{"compound": "As2Ga2InP", "space_group": "Imm2, orthorhombic", "system": "(100) surface, 8.1 Å slab", "method": "PBE+D3(BJ)", "VBM depth below vacuum [eV]": 5.01}
{"compound": "GeMoSi", "space_group": "I4mm, tetragonal", "system": "(110) surface, 11.6 Å slab", "method": "WC", "remark": "doubtful: it includes the strain energy of another functional's geometry", "surface energy γ [J/m2]": 2.14}
{"compound": "InGaN2", "space_group": "R3m", "system": "neutral N vacancy (next to 3 Ga and 1 In), 28-atom cell, from the pure elements", "method": "LDA", "remark": "doubtful: it includes the strain energy of another functional's geometry", "energy of formation [eV]": 2.97}
{"compound": "Co-Ga-Al compound Co2GaAl", "system": "(110) film, about 8 Å thick, with tin in place of the outermost aluminum", "method": "PBE", "density of states within about 0.2 eV of the Fermi energy [states/eV per atom]": 0.556}
{"compound": "Ca-Mg-Bi compound CaMg2Bi2", "space_group": "P-3m1, trigonal", "system": "(0001) surface, 22.8 Å slab", "method": "PBE0@PBE", "calculated minimum direct band gap [eV]": 1.791}
{"compound": "FPSrZn", "system": "(100) film, ca. 8 Å thick", "method": "PBE+D3(BJ)", "calculated Eg [eV]": 1.30}
{"compound": "alpha-quartz O2Si", "system": "(0001) surface, 9.2 Å slab", "method": "PBEsol", "electron affinity (EA) [eV]": 4.96, "measured": "O2Si (phase not stated): electron affinity 0.9 eV"}
{"compound": "yttrium tantalum niobium oxide Y2TaNbO8", "space_group": "C2, monoclinic", "system": "Hf_Y (site 2 of 2), sublattice concentration 1/4", "method": "PET-OMat-S (machine-learned potential)", "ΔE_sub [eV]": 1.35}